DFT results

When In-site Sn (SnIn) in ordered In0.25Al0.75P (No. 215) (ordered alloy) is calculated with DFT-r2SCAN (remark: this charge state isn't settled), the distance between Sn and its nearest neighbor P in the 0 charge state is 2.58 angstrom and the off-center displacement of Sn (charge state 0) is 0.01 angstrom.